Computed values

Formula & Symmetry & System & Method & Remark & Result \\
\hline
orthorhombic Si2ON2 & Cmc21, #36 & substitutional silver impurity at the silicon site, using elemental reference phases for the atomic chemical potentials & DFT-HSE06 & not checked against measurements & formation energy E_f of the defect with charge -3 for a Fermi level at the top of the valence band 20.29 eV \\
Si(100)-(2×1) slab, one OH plus one H per dimer, every OH on the same row side, after F substitution of 2.5 OH per square nanometre & - & reaction OH(surface) + HF(g) → F(surface) + H2O(g), surface area of 1.18 nm² per cell & rev-vdW-DF2//r2SCAN+rVV10 & r2SCAN+rVV10 missed its lab check on metals & ΔEr averaged over coverage from 0 to this value -0.33 eV; ΔEr averaged over the coverage interval starting at 1.7 nm⁻² and ending at this coverage -0.32 eV \\
decomposition of surface-bound N2 to 2 surface-bound nitrogen atoms on Rh(111) already carrying 9.9 O per nm² & - & in-plane cell area 1.01 nm² & harmonic transition-state theory on RPBE//rev-vdW-DF2 & the layer rearranges into a higher form than its reference, and a lower one may exist; the barrier may be too high, as the path starts above the reactants' lowest state; the search may have missed a lower arrangement of the layer & log10 of the site-normalized backward rate constant in s⁻¹ at unit coverages, 300 °C 0.9 \\
glassy TiO2 & - & one He atom & rev-vdW-DF2 on r2SCAN+rVV10 geometries & not checked against measurements; a learned potential made the glass; in some cells what the saddle joins is unconfirmed, or the barrier is only a lower bound for its path & median permeation barrier over 5 cells (highest point on the lowest-barrier path through the glass, relative to the free gas) 1.33 eV; energy barrier for diffusion along the easiest path through the glass (highest point minus lowest-energy site, median of 5 supercells) 1.15 eV \\
the gas-phase dissociation Ta(NEt)Cl3⁺ → Ta(NEt)Cl2 + Cl⁺ & - & - & ωB97M-V//ωB97X-D3(BJ) & not checked against measurements & 0 K dissociation energy 8.66 eV \\
tetragonal (P42/nmc) HfO2 with Gd on 3.12% of the cation sites and Nb on 3.12% of the cation sites & - & stress-free, one quasi-random Hf30GdNbO64 cell & DFT (LDA) & the same calculation in r2SCAN+rVV10 missed its lab check & mean strain-clamped static permittivity, electronic plus ionic 53.7; minimum principal static dielectric constant (clamped, constant strain) 19.3; ε2^S (static, ε1^S ≤ ε2^S ≤ ε3^S, principal values) 66.1; highest principal static relative permittivity at constant strain 75.9 \\
amorphous SiO2 with 4.1 OH per nm² & - & reaction [C2F3O2]* + HfCl4 → Cl* + [C2F3O2]HfCl3 at a full inhibitor layer of CF3COOH (bound by CF3COOH + OH* → C2O2F3* + H2O; 3.4 per nm²), 1.45 nm² cell, gas at 10 Pa & transition-state theory on optB88-vdW//r2SCAN+rVV10 & not checked against measurements; an unconfirmed saddle; one patch of a glass that a learned potential made; the slab has a lower form; with estimated vibrations & log10 of the first-order rate constant for reaction of the adsorbed species, in s⁻¹, at 250 °C 1.2 \\
amorphous SiCN:H dielectric whose H atomic fraction is 39% (represented by Si36N22C28H54) & - & reaction Si-CH3 + NH3 → Si-NH2 + CH4 of one molecule with one Si-CH3 bond, molecule-free starting structure, one bond selected as typical: 1.87 Å long, 1 N and 3 C on the Si to be attacked, 3 H and 1 Si on the outgoing C, whose other bonds lie at 105°, 113° and 116° to it & r2SCAN+rVV10 & the glass is a bond-switching model & attacked-Si Bader charge 2.89 e; partial charge (Bader) on the leaving C -0.76 e \\
amorphous oxide with a metal composition of In:Ga:Zn = 10:1:1 & - & In atom (bonded to 6 O at 2.12 to 2.32 Å), sample 4, generated by quenching, no defect introduced & DFT-r2SCAN & such values missed their lab check, which had only other elements; a learned potential made the glass & ¹¹⁵In quadrupolar coupling constant C_Q -94 MHz; EFG asymmetry parameter η 0.60 \\
Pca2_1 ZrO2 (001) slab in vacuum (6 cation layers) & - & polar axis c, with 1 × (3 O replaced by 2 N) on each face per 27 Å² cell, faces named by its polarization as cut & one-shot HSE06 on r2SCAN+rVV10 orbitals and geometries & not checked against measurements; the film left that phase as it relaxed, and what it became depends on the search; the k-mesh can miss a band edge & ionization energy at the positive polar face 6.93 eV; ionization energy of the negative polar surface 6.40 eV; electron affinity (positive polarization face) 3.38 eV; electron affinity χ of the negatively poled surface 2.84 eV; theoretical band gap (counting any surface states) 3.55 eV \\
α-PbO2-phase TiO2 with 2 Y on the Ti sublattice and 2 F on the O sublattice per 8-f.u. supercell & - & lowest-energy configuration found, zero stress & HSE06 on r2SCAN+rVV10 geometries & the same calculation in r2SCAN+rVV10 missed its lab check; the rutile cell is partly reconstructed; the α-PbO2-type cell is partly reconstructed; these methods wrongly put other TiO2 phases below rutile; the α-PbO2-type cell's phonons weren't tested & energy relative to rutile -162.7 meV per formula unit \\
gaseous SnEt & - & name: ethyltin & ωB97M-V//ωB97X-D3(BJ) & not checked against measurements & ionisation energy (vertical) 6.69 eV; adiabatic IE 6.66 eV; vertical electron affinity (VEA) 0.83 eV; adiabatic electron affinity 0.87 eV; anion vertical detachment energy 0.89 eV \\
Hf0.5Zr0.5O2 (Pca2₁) & - & (111) film, -1% biaxial strain, Hf16Zr16O64 SQS cell, homogeneous polarization switching via Pbcm with O crossing the cation planes & DFT (LDA) & not checked against measurements & polarisation switching barrier 145.1 meV per formula unit; ½ΔP on switching, c-axis component 65.8 μC/cm2 \\
HfO2, tetragonal, S.G. P42/nmc, 6.25% of cation sites occupied by Ce & - & on a (111) polar-phase template at 0% epitaxial strain, in its own energetically favored orientation, one Hf30Ce2O64 quasirandom configuration & DFT-PBEsol & not checked against measurements & mean high-frequency relative permittivity 5.37 \\
amorphous HfO2 with 6.7 OH per nm² & - & C atom (bonded to 3 H and N; one of 3 alike) of intact adsorbed NMe3, coverage 0.84 per nm² & HSE06 ΔSCF on r2SCAN+rVV10 geometries & its lab check passed, but had no case like this; one small patch, and a learned potential made the glass & carbon 1s ionisation energy referred to the adsorbate-free surface's vacuum level after calibration against a single measured line 290.41 eV \\
single gas-phase pair of neutral B and Ge atoms & - & zero of energy at infinitely separated atoms, lowest electronic state obtained & scalar-relativistic Hartree-Fock & not checked against measurements & interatomic potential energy U(r) at r = 0.1 Å 11160.3 eV; interatomic potential energy U(r) at r = 0.125 Å 7737.5 eV; interatomic potential energy U(r) at r = 0.15 Å 5592.8 eV; interatomic potential energy U(r) at r = 0.2 Å 3172.9 eV; interatomic potential energy U(r) at r = 0.25 Å 1967.6 eV; interatomic potential energy U(r) at r = 0.3 Å 1315.0 eV \\
Hf3AlN & Cmcm & r2SCAN structure, axes a < c < b & r2SCAN + SOC & - & ρ₀λ product along a (constant mean free path approximation) 8.07 ×10⁻¹⁶ Ω m²; ρ₀λ product along b (constant mean free path approximation) 63.4 ×10⁻¹⁶ Ω m²; ρ₀λ product along c (constant mean free path approximation) 20.3 ×10⁻¹⁶ Ω m²; ρλ product (constant mean free path, from the direction-averaged conductivity) 15.9 ×10⁻¹⁶ Ω m² \\
SiH2(ads) on bare α-phase Al2O3(0001) & - & coverage 0.73 per nm², reacted: split into Si (on O) and 2 × H (on Al), 2 Si-H bonds opened & rev-vdW-DF2//r2SCAN+rVV10 & not checked against measurements; other products may be lower & reactive adsorption energy from the gas (negative if exothermic) -3.47 eV \\
an interstitial O2 molecule in amorphous InGaZnO4 (cooled at 270 K/ps) & - & at a site beside a void where it rests at charge 0 as a triplet O2 molecule, with O bonded to no metal, and O bonded to no metal & DFT-r2SCAN & a learned potential made the glass; not checked against measurements, and a related check on crystals missed; one site in one model; includes a lasting rearrangement of the glass & (2-/0) thermodynamic transition level below the conduction band edge 0.54 eV; (-/0) thermodynamic transition level below the conduction band edge 0.48 eV; (2-/-) thermodynamic transition level below the conduction band edge 0.60 eV \\
the gas-phase dissociative ionization e⁻ + GaMe(NH2) → Ga(NH2) + CH3⁺ + 2 e⁻ & - & - & r2SCAN-D4//ωB97X-D3(BJ) & not checked against measurements & thermochemical threshold at 0 K 11.26 eV \\
wet-etch step in which aqueous HF2⁻ breaks the Ti-O bond of the TiO2 cluster model TiF3-OTi(OH)3 & - & 3 extra explicit H2O, [etchant] = 1 M, incoming ligand coordinates to the metal first & PBE0-D3(BJ)/SMD//B3LYP-D4 & this method missed its lab check; includes the metal's uptake of water; the metal may hold too few waters; forms with a further bridge, which can be much lower, were left out & Gibbs energy ΔG at 25 °C of the third intermediate referenced to the separated reactants (uncleaved bond, new ligand other than water at the metal centre) -61.3 kJ/mol; Gibbs free energy of the fourth transition state (Ti-O bond cleavage) relative to the separated reactants at 25 °C -25.5 kJ/mol; relative Gibbs energy of the post-reaction complex (25 °C, separated reactants as zero) -58.9 kJ/mol \\
tetragonal P4mm PbTiO3(001) slab between two TiN(001) contacts held at the same potential & - & 16 cation planes thick, ending in TiO2 below and PbO above, rock-salt TiN strained to fit the film, abrupt single-domain model, polarized away from the top interface, at the interface that the polarization points toward & r2SCAN+rVV10 & not checked against measurements; the electrode is strained by up to 8.1% & 2D density of Ti_film–Ti_electrode contact pairs 26.6 per nm²; shortest Ti(film)–Ti(electrode) distance 2.75 angstrom; average Ti(film)–Ti(electrode) contact distance 2.76 angstrom \\
(0001) face of 4H-SiC with a single hydrogen atom on every outermost silicon & - & reaction Si-H* + SiMe3(NMe2) → Si-NMe2* + SiHMe3 (SiMe3(NMe2) = (dimethylamino)trimethylsilane), A = 0.98 nm² per cell & HSE06-D3(BJ)//r2SCAN+rVV10 & r2SCAN+rVV10 missed its lab check on barriers; on the hexagonally stacked one of this polytype's two terraces & activation barrier relative to the adsorbed state 3.21 eV; energy of the transition state with respect to the separated reactants 2.65 eV \\
P at the Cu/TaN coincidence phase boundary, (111) plane of Cu against the N-terminated (0001) plane of WC-type TaN & - & one solute per 0.66 nm² of interface, lattice-matched at 4:3 surface cells with a 30° twist, mismatch strain of -0.6% and -0.6% taken up by TaN & DFT-r2SCAN & not checked against measurements; an idealized interface, with no sites tried inside the TaN & min E_seg vs. substitutional solute in bulk Cu (E_seg < 0: segregation favored) -0.45 eV \\